Simulation summary

Compound & Space group & System & Method & Remark & Surface energy γ [J/m^2] \\
\hline
F$_{6}$HgLiRb(11-20) surface & P312 & 5.4 Å thick film & HSE06 & doubtful: it includes the strain energy of another functional's geometry & 0.0 \\
LaAuAs & P3m1 & (11-20) surface, 8.8 Å film & PET-OMAD-S (machine-learned potential) & - & 0.7 \\
F$_{2}$H$_{3}$K$_{5}$(010) surface & C2/m & 3.8 Å thick film & r²SCAN & - & 0.3 \\
Ru$_{2}$SnU$_{2}$(100) surface & P4/mbm & 7.5 Å thick film & r²SCAN+SOC & doubtful: it includes the strain energy of another functional's geometry & 1.7 \\
CrB-type GeY(110) surface & Cmcm & 11.8 Å thick film & HSE12s+SOC & doubtful: it includes the strain energy of another functional's geometry & 1.6 \\
CuScSrTe$_{3}$(110) surface & Cmcm & 12.1 Å thick film & WC & doubtful: it includes the strain energy of another functional's geometry & 0.6 \\
ThCr2Si2-type BaRu2As2 & I4/mmm & (101) surface, 7.8 Å film & MACE-MPA-0 (machine-learned potential) & - & 1.1 \\
AmP & Fm-3m & (110) surface, 11.9 Å film & HSE06 & doubtful: it includes the strain energy of another functional's geometry & 0.7 \\